First-principles data

- B-tantala in C2/c, Hf replacing Ta (HfTa): HSE06 hybrid DFT distance between Hf and its nearest neighbor O in the +1 charge state 1.94 Å, magnitude of the Hf displacement from its lattice site for defect charge +1 0.26 Å, distance between Hf and its nearest neighbor O in the -1 charge state 1.95 Å, magnitude of the Hf displacement from its lattice site for defect charge -1 0.03 Å
- B-niobium(V) oxide in C2/c, Hf replacing Nb (HfNb): HSE06 hybrid DFT (remark: this charge state isn't settled) distance between Hf and its nearest neighbor O in the +1 charge state 1.95 Å, magnitude of the Hf displacement from its lattice site for defect charge +1 0.21 Å, distance between Hf and its nearest neighbor O in the -1 charge state 1.95 Å, magnitude of the Hf displacement from its lattice site for defect charge -1 0.04 Å
- cubic dysprosia, Hf replacing Dy (HfDy), at the 8a Wyckoff position with 6 O nearest neighbours, average distance 2.28 Å: DD-RSH-CAM (remark: this charge state isn't settled) distance between Hf and its nearest neighbor O in the +1 charge state 2.10 Å, magnitude of the Hf displacement from its lattice site for defect charge +1 0.01 Å, distance between Hf and its nearest neighbor O in the -1 charge state 2.10 Å, magnitude of the Hf displacement from its lattice site for defect charge -1 0.28 Å
- zircon (ZrSiO4), Hf replacing Zr (HfZr): DD-RSH-CAM (remark: this charge state isn't settled) distance between Hf and its nearest neighbor O in the +2 charge state 2.02 Å, magnitude of the Hf displacement from its lattice site for defect charge +2 0.24 Å, distance between Hf and its nearest neighbor O in the +1 charge state 2.09 Å, magnitude of the Hf displacement from its lattice site for defect charge +1 0.10 Å, distance between Hf and its nearest neighbor O in the 0 charge state 2.14 Å, magnitude of the Hf displacement from its lattice site for defect charge 0 0.00 Å